Simulation summary

SCAN gives In4BiSb3 [P-43m] (remark: doubtful: it includes the strain energy of another functional's geometry) a formation energy referenced to the F-43m phases of InSb and InBi of 4.163 meV atom⁻¹.
PET-OMat-S (machine-learned potential) predicts that In4Bi3Sb [P-43m] has a formation energy referenced to the F-43m phases of InSb and InBi of 0.897 meV atom⁻¹.